{"compound": "Zn₄STeSe₂", "space_group": "#6", "method": "PBEsol+SOC", "calculated Eg [eV]": 0.55}
{"compound": "Sn2Si4CGe5", "space_group": "R3", "method": "SG4", "calculated Eg [eV]": 0.00}
{"compound": "ScZrS", "space_group": "#129", "system": "(100) face, 5.4 Å film", "method": "hybrid DFT (HSE06)", "calculated Eg [eV]": 0.00}
{"compound": "BiSb₃Se₄Te₂", "space_group": "#8", "system": "sheet, 3 layers", "method": "HSE06@PBE", "calculated Eg [eV]": 0.98}
{"compound": "RbTiSe₂", "space_group": "#15", "system": "(001) face, 8.3 Å film", "method": "PBEsol+DMFT", "calculated Eg [eV]": 0.00}
{"compound": "PdCuZnAl", "system": "(110) film, about 11 Å thick", "method": "hybrid DFT (HSE06)", "calculated Eg [eV]": 0.00}
{"compound": "HfIrSn", "space_group": "F-43m", "system": "(110) surface, 4.5 Å film", "method": "DFT (r2SCAN)", "calculated Eg [eV]": 0.00}
{"compound": "BaSr₂TeS₂", "space_group": "#9", "method": "hybrid DFT (HSE06)", "calculated Eg [eV]": 2.75}
{"compound": "Mg3Rh2NiIn3", "space_group": "P-62m", "system": "(10-10) surface, 6.5 Å film", "method": "GAM", "calculated Eg [eV]": 0.00}
{"compound": "Ti₃Cu₂", "space_group": "#139", "system": "(110) face, 8.7 Å film", "method": "HSEsol", "calculated Eg [eV]": 0.00}
{"compound": "Sc₂Pt₄AlGe", "space_group": "#38", "system": "(010) face, 7.0 Å film", "method": "hybrid DFT (HSE06)", "calculated Eg [eV]": 0.00}
{"compound": "Ba₂BiSbO₆", "space_group": "#12", "system": "(010) face, 12.0 Å film", "method": "DFT (r2SCAN)", "calculated Eg [eV]": 2.07}